First-principles data

When NiMnO3 (R-3) is measured, the saturation moment per atom is 0.152 μB (0 K). Within PBEsol, ilmenite-type NiMnO3 is found to have a magnetic moment of 0.2 μ_B/atom.
Within PBE, LaPbAlNbO6 (space group F-43m) (-3% biaxial strain in the (001) plane) is found to have an atomic volume of 12 Å³/atom.
Within PBEsol, Ir3Co3Al2 (space group #187) is found to have a density of states N(E) averaged over approximately EF ± 0.2 eV of 1.421 states/eV per atom, a spin polarization around the Fermi energy of -47.57 % and a maximum spin magnetic moment on a single atom of 1.049 Bohr magnetons.
MgCo2O3 (space group P3m1) was studied in rigid-ion Morse (force field), where its lowest zone-center optical phonon frequency (negative if imaginary) equals 59.58 1/cm.